MACE-MPA-0 (machine-learned potential) gives In7Te10 (R32, rhombohedral) (+1.5% (0001) biaxial strain, out-of-plane dimension fixed) a strain energy of 1.469 meV atom⁻¹ and a mean in-plane stress (negative in compression) of 0.387 GPa. HSE predicts that In2Ag2STe3 (C2, monoclinic) (pressure: 3 GPa) has a theoretical Eg (direct) of 1.191 eV. r²SCAN+D3(BJ) predicts that C6Br6 (P21/c, monoclinic) has an electron effective mass of 0.62 mₑ. MACE-MPA-0 (machine-learned potential) predicts that TiBaH4 (R-3m, rhombohedral) has a K0 of 40 GPa. GGA-PBEsol predicts that Sc3Ca2O6 (C2/m, monoclinic) (remark: without LO-TO splitting) has a highest phonon wavenumber at q = 0 (without LO–TO splitting) of 507 cm-1. HSE06+D3 predicts that PtSnSSe3 (Cm, monoclinic) has an onset energy of strong light absorption (abs. coeff. 10/μm) of 2.018 eV, a reflectance (589 nm) of 39.63 %, an optical constant n at 589 nm of 4.230, an optical extinction coefficient at a wavelength of 589 nm of 0.820, an optical constant n at 193 nm of 2.183 and an optical extinction coefficient at a wavelength of 193 nm of 1.714. r²SCAN predicts that Si3NbO8 (Cmmm, orthorhombic) (remark: doubtful: it relaxed to a cell whose proportions differ from the given one's by over 8%) has a heat of formation of -2.04 eV atom⁻¹. SevenNet-l3i5 (machine-learned potential) gives Sn3Pd2 (P63/mmc, hexagonal) a c44 of 15.50 GPa, a ν (Hill average) of 0.413, an aggregate compressional wave velocity VP of 3.379 km s⁻¹, a S-wave velocity of the polycrystalline material of 1.303 km s⁻¹ and a Debye temperature ΘD from the average sound velocity of 156.4 K. GGA-PBEsol predicts that Pd6RhMn (Fmmm, orthorhombic) (using the MnRhNi6 cell parameters) (remark: doubtful) has a density of states N(E) averaged over approximately EF ± 0.2 eV of 1.172 states/eV per atom. GGA-PBEsol predicts that a sheet of InGa2TeSe2 (remark: doubtful) has a conduction band minimum below the vacuum level of 3.98 eV. GGA-PBEsol predicts that TaCo3 (P63/mmc) has a heat of formation of -0.27 eV atom⁻¹. HSEsol gives Pb4Au2La3 (C2/m, monoclinic) an atomic volume of 28.4 Å³/atom.